Computed values

| compound | symmetry | method | volume [Å³/atom] |
|---|---|---|---|
| YNi2Al5 | Immm, orthorhombic | r2SCAN meta-GGA | 16.1 |